{"compound": "Er₂SbSe", "space_group": "R-3m", "method": "HISS", "net magnetic moment μ [μ_B/atom]": 1.53}